Calculated properties

Task: estimate the optB88-vdW result for Mg1 O2 Zn1 (space group P6̄m2).
Answer: directionally averaged hole effective mass (harmonic mean) 1.034 m_e

Q: What does PBE give for KO (dipotassium peroxide) (space group P6₃/mmc) (remark: doubtful)?
A: The directionally averaged hole effective mass (harmonic mean) is 2.695 m_e.

Q: What does PBE+D3 give for MgZnTe2 (space group P-4m2) (-0.5% biaxial strain in the (001) plane)?
A: The directionally averaged hole effective mass (harmonic mean) is 0.270 m_e, the strain energy per atom is 0.230 meV/atom and the mean biaxial stress (tension positive) is -0.240 GPa.

Q: What does PBE give for Al1 In1 P2 (space group P4̄m2) (on the lattice of GaAlP2)?
A: The directionally averaged hole effective mass (harmonic mean) is 0.278 m_e.

Task: estimate the PBEsol result for TiSiO₄ (titanium orthosilicate) (space group I4̄m2) (remark: doubtful).
Answer: directionally averaged hole effective mass (harmonic mean) 1.637 m_e

Task: estimate the optB88-vdW result for GaAlP2 (space group P-4m2) (+3.6% biaxial strain in the (110) plane).
Answer: directionally averaged hole effective mass (harmonic mean) 0.235 m_e, strain energy per atom 20.49 meV/atom and mean biaxial stress (tension positive) 4.080 GPa

Q: What does PBEsol give for B3 beryllium selenide?
A: The directionally averaged hole effective mass (harmonic mean) is 0.351 m_e, the Hill-averaged shear modulus GH is 53.61 GPa, the aggregate Young's modulus Y (VRH) is 131.3 GPa, the single-crystal elastic constant C11 is 130.7 GPa and the single-crystal elastic constant C12 is 53.67 GPa.

Q: What does PBEsol give for Al1 As3 Ga2 (space group I4̄m2)?
A: The directionally averaged hole effective mass (harmonic mean) is 0.125 m_e, the Hill-averaged shear modulus GH is 41.82 GPa, the aggregate Young's modulus Y (VRH) is 104.7 GPa, the ν (Hill average) is 0.251 and the estimated Vickers hardness (empirical correlation) is 6.315 GPa.